Calculated properties

orthorhombic AlCuTe2 [Amm2]
functional: LDA
E_form: -0.08 eV/atom

rhombohedral Mg5S4Se [R3m]
functional: PBE
E_form: -1.38 eV/atom

cubic Fe6La6P17 [I-43m]
functional: PBE
E_form: -0.78 eV/atom

Eu3Mg3Sb4 [I-43d]
functional: PBE+U
E_form: -0.62 eV/atom

orthorhombic LiNaB2F8 [Amm2]
functional: PBE
remark: doubtful: it includes the strain energy of another functional's geometry
E_form: -3.09 eV/atom

SnGeSi2Se8 [P3]
functional: MACE-MPA-0 (machine-learned potential)
E_form: -0.15 eV/atom

tetragonal RbCsH2 [P4/mmm]
functional: PBE
E_form: -0.10 eV/atom

BeCd2SSe2 [Imm2]
functional: PET-OMat-S (machine-learned potential)
E_form: -0.65 eV/atom

Ho5Pr3CoCd3 [P63mc]
functional: PBE
E_form: -0.20 eV/atom

monoclinic Sn3CO8 [C2]
functional: LDA
remark: doubtful: it includes the strain energy of another functional's geometry
E_form: -1.75 eV/atom

Hf3V2 [P3m1]
functional: MACE-MPA-0 (machine-learned potential)
E_form: 0.25 eV/atom

rhombohedral Al2FeB6 [R-3m]
functional: optB88-vdW
remark: doubtful: it includes the strain energy of another functional's geometry
E_form: -0.08 eV/atom

tetragonal Co6NbTi [P4/mmm]
functional: LAK
remark: doubtful: it includes the strain energy of another functional's geometry
E_form: 0.24 eV/atom

trigonal HfSiC2 [P3m1]
functional: WC
remark: doubtful: it includes the strain energy of another functional's geometry
E_form: -0.04 eV/atom

cubic LiCu2Lu [Fm-3m]
functional: PBEsol
E_form: -0.06 eV/atom

tetragonal SnTi2Pb3O9 [P4mm]
functional: r2SCAN+rVV10
remark: doubtful: it includes the strain energy of another functional's geometry
E_form: -2.31 eV/atom

ZnSiO3 [R32]
functional: SevenNet-0 (machine-learned potential)
E_form: -2.05 eV/atom
experimental value: ZnSiO3 (phase not stated): formation enthalpy -294.6 kcal/mol (298 K)

SnZr2WS8 [P3m1]
functional: LDA
E_form: -1.19 eV/atom

VN [P63/mmc]
functional: PET-MAD-S 1.6 (machine-learned potential)
E_form: -1.26 eV/atom
experimental value: VN (Fm-3m): formation enthalpy -52 kcal/mol (298 K)

InGa3O6 [R3]
functional: MACE-MPA-0 (machine-learned potential)
E_form: -1.90 eV/atom

cubic Ag7Li [Fm-3m]
functional: PBEsol
E_form: -0.07 eV/atom

orthorhombic CdPbSe2 [Pmn21]
functional: PBEsol
remark: doubtful: it includes the strain energy of another functional's geometry
E_form: -0.45 eV/atom

trigonal Zr4BNS2 [P-3m1]
functional: PET-OMat-S (machine-learned potential)
E_form: -1.46 eV/atom

orthorhombic BAlNSb [Pmm2]
functional: PBEsol
E_form: -0.06 eV/atom

cubic Cs3PBr6 [Fm-3m]
functional: vdW-DF-cx
E_form: -1.67 eV/atom

hexagonal SnAu3 [P-6m2]
functional: r2SCAN
remark: doubtful: it includes the strain energy of another functional's geometry
E_form: 0.15 eV/atom

rhombohedral HgAc4CuGe2 [R-3m]
functional: r2SCAN
E_form: -0.49 eV/atom

Nb5V2C3N4 [Imm2]
functional: PBEsol
E_form: -0.92 eV/atom

monoclinic IrPt3Si4 [Pm]
functional: PET-OMat-S (machine-learned potential)
E_form: -0.70 eV/atom

monoclinic CoSc3BC3 [Cm]
functional: SevenNet-0 (machine-learned potential)
E_form: -0.56 eV/atom

tetragonal Bi4P [I4/mmm]
functional: PET-OMAD-S (machine-learned potential)
remark: doubtful: it relaxed to a cell whose proportions differ from the given one's by over 8%
E_form: 0.20 eV/atom

orthorhombic V2TiNbSi4 [Pmmm]
functional: r2SCAN
remark: doubtful: it includes the strain energy of another functional's geometry
E_form: -0.36 eV/atom